Computed values

Q: What does r²SCAN give for TiW3Fe8 [P3m1]?
A: The principal component of the electric field gradient at the titanium site is 0.21 ×10²¹ V/m², the asymmetry parameter of the electric field gradient at Ti is 0.00, the absolute value of the nuclear quadrupole coupling constant of titanium is 1.27 MHz and the max. NQR freq. (Ti) is 0.271 MHz.